Computed values

At the r²SCAN level, intermetallic Y4AlGaSn4 in Pmmm, orthorhombic (SL with (m, n) = (1, 1)) shows a mean interatomic distance between aluminum and its 8 nearest neighbouring atoms of 3.057 Å.

At the GGA-PBEsol level, ordered Fe3Al0.5Ga0.5 in Pmmn, orthorhombic (SL with (m, n) = (2, 2)) shows a mean interatomic distance between aluminum and its 8 nearest neighbouring atoms of 2.453 Å.

At the r²SCAN level, intermetallic Pd2AlCu in Pmma, orthorhombic (SL with (m, n) = (2, 2)) shows a mean interatomic distance between aluminum and its 8 nearest neighbouring atoms of 2.614 Å.

At the r²SCAN level, AlGa in Amm2 (3 + 3 superlattice) shows a mean interatomic distance between aluminum and its 8 nearest neighbouring atoms of 2.765 Å.